First-principles data

In2B3N5 in Imm2, C substituting for N (site 1 of 3), 10% C by DFT (PBEsol) (remark: doubtful) → net spin magnetisation per cell 0.301 μB, largest single-site spin moment (m_max) 0.059 μB
CoAs2 in P-1, neutral As vacancy (site 2 of 2), 36-atom cell by rSCAN → net spin magnetisation per cell 1 μB, largest single-site spin moment (m_max) 0.620 μB
low cristobalite (silica), neutral silicon vacancy (V_Si), 24-atom cell by PBE+D4 → net spin magnetisation per cell 4 μB, largest single-site spin moment (m_max) 0.922 μB
HfTiGe2O8 in I-4m2, aluminum at the germanium position (Al_Ge) (site 1 of 2), 1 in 4 by DFT-LDA (remark: doubtful) → net spin magnetisation per cell 0.227 μB, largest single-site spin moment (m_max) 0.026 μB
CdBe4S3Se2 in R3m, neutral Be-on-S antisite (site 1 of 3), 40-atom cell by DFT (PBEsol) (remark: doubtful) → net spin magnetisation per cell 2 μB
calcite-type aluminum orthoborate, tin at the aluminum position (Sn_Al), 1 in 8 by DFT (PBEsol) → net spin magnetisation per cell 1 μB, largest single-site spin moment (m_max) 0.202 μB
TiSi4C5 in R3m, nitrogen at the carbon position (N_C) (site 4 of 5), 6.67% N by mBJ (remark: doubtful) → net spin magnetisation per cell 1 μB, largest single-site spin moment (m_max) 0.280 μB
Hf3ZrO8 in Pmm2, neutral Hf vacancy (site 1 of 2), 24-atom cell by r2SCAN+D3(BJ)-ATM → net spin magnetisation per cell 4 μB, largest single-site spin moment (m_max) 0.752 μB
zirconia (ZrO2) in P-3m1, nitrogen at the oxygen position (N_O), 16.7% N by PBE+D3(BJ) → net spin magnetisation per cell 1 μB, largest single-site spin moment (m_max) 0.498 μB
SnGeO4 in Cmmm, neutral Sn vacancy, 24-atom cell by AM05 → net spin magnetisation per cell 3.926 μB, largest single-site spin moment (m_max) 0.769 μB
W2SSe3 in P3m1, bromine at the sulfur position (Br_S), 1 in 4 by PBE+D3(BJ) (remark: doubtful) → net spin magnetisation per cell 0.102 μB, largest single-site spin moment (m_max) 0.025 μB
Al3PAs2 in P3m1, neutral arsenic vacancy (V_As) (site 1 of 2), 54-atom cell by DFT (PBEsol) (remark: doubtful: the moment doesn't fit the electron count, so bands are partly filled on this k-mesh) → net spin magnetisation per cell 0.772 μB, largest single-site spin moment (m_max) 0.039 μB
delafossite PdCoO2 in R-3m, Fe substituting for Co, 25% Fe by PW91 (remark: doubtful) → net spin magnetisation per cell 0.756 μB
Ba3Zr2O7 in I4/mmm, P substituting for O (site 3 of 3), 1 in 14 by vdW-DF2 (remark: doubtful) → net spin magnetisation per cell 0.333 μB, largest single-site spin moment (m_max) 0.224 μB
Sr2Ta2O7 in Fd-3m, neutral Sr vacancy, 44-atom cell by DFT (PBE) → net spin magnetisation per cell 2 μB, largest single-site spin moment (m_max) 0.579 μB
Cd3Zn3S4Se2 in P3m1, silver at the zinc position (Ag_Zn) (next to 4 S), 1 in 9 by DFT (PBE) (remark: doubtful: the moment doesn't fit the electron count, so bands are partly filled on this k-mesh) → net spin magnetisation per cell 0.555 μB, largest single-site spin moment (m_max) 0.084 μB